Within HSEsol, MgLaCuGa in #216 is found to have a density of states within about 0.4 eV of the Fermi level of 0.359 states/eV per atom.

Within r2SCAN, a germanium-for-aluminum substitution in Zr2VAl3 in #166 (1/12 substitution) is found to have a density of states within about 0.4 eV of the Fermi level of 0.813 states/eV per atom.

A neutral Pt vacancy in Ca2PtPd3Al4 in P-4m2 (40-atom cell) was studied in HSE12s, where its density of states within about 0.4 eV of the Fermi level equals 0.374 states/eV per atom.

A palladium-for-nickel substitution (11-fold site) in YNi2Zn in #51 (12.5% Pd doping) was studied in PBEsol, where its density of states within about 0.4 eV of the Fermi level equals 0.694 states/eV per atom.